Formula	Case	Theory	Remark	Result
C on Si's site with added H near the interface of pseudomorphic Si0.75Ge0.25 on Si(001)	3.4 Å into the Si from interface 1	TASK	one site in one model; one charge is only metastable; the same calculation in HSE06 missed its lab check	ε(+1/0) − E_VBM, Si0.75Ge0.25 -0.24 eV
near-interface V_O–Cl complex for SiO2 on Si0.75Ge0.25(001) pseudomorphically strained to Si	d_int = 0.3 Å (in Si0.75Ge0.25, from interface #1)	HISS	one site in one model; a metastable level in HSE06; the same calculation in HSE06 missed its lab check	ε(+1/0) − E_VBM, Si0.75Ge0.25 1.13 eV; ε(0/-1) − E_VBM, Si0.75Ge0.25 1.15 eV
near-interfacial H_i defect in a heterostructure of HfO2/SiO2 on Si0.75Ge0.25(001) epitaxially strained to Si	0.3 Å into the amorphous SiO2 from interface 4, the lower (001) face of Si0.75Ge0.25 against SiO2, bonded to 1 O at charge +1, bonded to 1 Si at charge -1	HSE06	one site in one model; one charge is only metastable; its rebonding leaves an atom further out short of a bond; its depth differs with its charge; this method missed its lab check	ε(+1/0) − E_VBM, Si0.75Ge0.25 1.00 eV; energy from the +1/0 defect transition level up to the Si0.75Ge0.25 CBM -0.09 eV; trap energy ET − EV for the +1/0 transition, with respect to the a-HfO2 valence band 4.50 eV; CTL (+1/0) depth below the a-HfO2 CBM 1.05 eV; trap energy ET − EV for the +1/0 transition, with respect to the a-SiO2 valence band 5.08 eV; CTL (+1/0) depth below the a-SiO2 CBM 2.40 eV